Simulation summary

tetragonal OSn, Sb_Sn defect, each chemical potential set to the energy per atom of the pure element by DFT-HSE06 (remark: an unsure finite-size correction; not checked against measurements) => defect formation energy at mid-gap 0.86 eV, thermodynamically stable charge state at EF = E_VBM + Eg/2 1 e, energy of formation for net charge +1 with the electron chemical potential at the VBM 0.68 eV
tetragonal PbTiO3 (P4mm), Ga on Pb's site, with the pure elements as reservoirs by DFT-HSE06 (remark: not checked against measurements) => defect formation energy at mid-gap -0.12 eV, thermodynamically stable charge state at EF = E_VBM + Eg/2 1 e, energy of formation for net charge +1 with the electron chemical potential at the VBM -1.69 eV, energy of formation for net charge -1 with the electron chemical potential at the VBM 2.75 eV